{"compound": "LiAg2LaCl6", "space_group": "R3", "method": "r²SCAN+rVV10 shifted to the HSE06 gap", "n(E ⊥ c) at 589 nm": 1.89, "index of refraction for c-polarized light (589 nm)": 1.88}
{"compound": "Sc2NiAl4Si2", "space_group": "I4/mmm", "method": "r2SCAN", "Fermi-level DOS projected onto Sc 3d orbitals (per eV per Sc atom)": 0.67, "Fermi-level DOS projected onto Ni 3d orbitals (per eV per Ni atom)": 0.18, "Fermi-level DOS projected onto Al 3p orbitals (per eV per Al atom)": 0.14, "Fermi-level DOS projected onto Si 3p orbitals (per eV per Si atom)": 0.20}
{"compound": "Y2Mg2Ni15", "space_group": "R-3m", "method": "r2SCAN", "NN Ni–Ni separation [Å]": 2.39, "NN Mg–Mg separation [Å]": 2.51, "NN Y–Ni separation [Å]": 2.91}
{"compound": "ScCo", "space_group": "Pm-3m", "method": "r2SCAN", "maximum integrated spin magnetization within an atomic sphere [μ_B]": 1.18}